Q: What does r²SCAN+rVV10 give for MgNi<sub>4</sub>Sc<sub>5</sub> (110) (space group P4/mmm) (4.5 Å thin film)?
A: The surface energy σ is 1.42 J/m2.